Computed values

Calculations on CdI2-type tin(IV) selenide with r2SCAN+D3(BJ) yield a theoretical widest gap near the Fermi level of 0.924 eV and a theoretical gap between filled and empty levels of 0.924 eV. In experiments on it, the band gap is 0.97 eV (trigonal).
With r2SCAN+rVV10, we obtain for a (110)-oriented L21 TaNi2Al surface (10.5 Å thick) a surface energy of 2.48 J/m².
With HSE06, we obtain for the (110) surface of NbMo2 (I4/mmm) (13.4 Å film) a theoretical band gap of 0.00 eV.
Calculations on a neutral copper-on-platinum antisite (site 3 of 3) in Pt5Cu7 (C2/m) (supercell of 36 atoms, under platinum-rich conditions) with HSE06 (remark: doubtful: it includes the strain energy of another functional's geometry) yield a formation energy of 0.27 eV.
With MACE-MPA-0 (machine-learned potential), we obtain for a neutral sulfur-on-thallium antisite in Li2ThTl2S4 (C2/m) (36-atom cell, μ_i = μ_i(pure element)) a formation energy of 1.37 eV.
Calculations on a (100)-oriented SrRu2GeAs surface (I4mm) (8.5 Å thick) with r²SCAN yield a work function of 3.93 eV.
Calculations on a (100)-oriented LaNiGe surface (P4/nmm) (6.3 Å thick) with r²SCAN yield a density of states within about 0.2 eV of the Fermi level of 1.002 states/eV per atom.
With MACE-MPA-0 (machine-learned potential), we obtain for indium replacing zinc in ordered Mg2.5Zn0.5Ga (P63/mmc) (1 out of 6) a substitution energy of 0.36 eV.